{"formula": "(2×1) Si0.5Ge0.5(100) with one hydrogen atom chemisorbed on each atom of the surface dimers", "case": "etch step (*Ge)(*Si)(*SiH)GeH + H2O2(g) → (*Si)(*SiH)GeH(OH) + *Ge(OH) (H2O2 breaking the Ge-Ge back bond), initial d(Ge–H) = 1.54 Å, d(Ge–Si) = 2.40 and 2.46 Å, d(Ge–Ge) = 2.44 Å at the reacting Ge, cleaved bond 2.44 Å, cell area 1.22 nm²", "xc": "r²SCAN+rVV10", "remark": "one random arrangement of the alloy", "post-reaction outward dipole of the simulation cell minus that of the pre-reaction surface (any gas-phase product excluded) [e Å]": 0.17}
{"formula": "Si(110) with a single hydrogen atom chemisorbed on each first-layer silicon atom", "case": "etch step (*Si)(*SiH)SiI2 → the surface without it + SiI2(g) (SiI2 leaving; once the site has reacted with 1 HI), 1.25 nm² surface cell", "xc": "r²SCAN+rVV10", "change in surface-normal dipole per cell at the TS vs. the pre-reaction surface (outward positive) [e Å]": 0.00, "post-reaction outward dipole of the simulation cell minus that of the pre-reaction surface (any gas-phase product excluded) [e Å]": 0.21}
{"formula": "Ge(110) with a single hydrogen atom chemisorbed on each first-layer germanium atom", "case": "etch step (*Ge)(*GeH)GeF2 + HF(g) + HF(g) → (*GeH)GeF3 + *GeH + HF(g) (HF breaking the Ge-Ge back bond, with a second HF as the proton's relay; once the site has reacted with 1 HF), 1.36 nm² surface cell", "xc": "r²SCAN+rVV10", "post-reaction outward dipole of the simulation cell minus that of the pre-reaction surface (any gas-phase product excluded) [e Å]": -0.38}
{"formula": "NH2/NH-terminated β-Si3N4(0001) (6.0 NH2/nm², 6.0 NH/nm²)", "case": "etch step (*N)2Si(OH)2 + HF(g) → (*N)SiF(OH)2 + *NH (HF breaking the Si-N back bond; once the site has reacted with 1 H2O; the site also has a dative bond to *NH2), 1.50 nm² surface cell", "xc": "r²SCAN+rVV10", "remark": "includes the relief of any strain from the step before; other bonds change too", "change in outward dipole moment per cell from the initial surface to the adsorbed products [e Å]": -0.03}